Calculated properties

chalcopyrite SnBeP2 by DFT (r2SCAN) → κL along the highest-κ direction at 300 K (r2SCAN, BTE) 36.96 W/(m·K), r2SCAN isotope effect P = (κ_pure − κ_nat)/κ_nat on the lattice thermal conductivity at 300 K 18.37 %